Simulation summary

Within r²SCAN, an O atom (bonded to 2 In and 2 Zn; 3.36 Å from the defect) at an O vacancy holding one H (charge -1; as H on metal; the missing O was bonded to 1 In and 2 Zn; nearest metals In at 1.7 Å, Zn at 1.8 Å, Zn at 1.9 Å, Zn at 2.5 Å and Zn at 3.2 Å) in InGaZnO4 (amorphous, low density, 5.24 g/cm³) (remark: not checked against measurements; a learned potential made the glass; metals trap two of the electrons, and in HSE06 such forms are almost never as stable as charge +1; without the cell's charged background, about 0.2 eV higher per unit of positive charge; with the core hole its sign may differ) is found to have an O 1s binding energy shift without final-state effects, relative to the O average in the defect-free film of -0.28 eV and a change in the atom's initial-state O 1s binding energy on introducing the defect of -0.24 eV.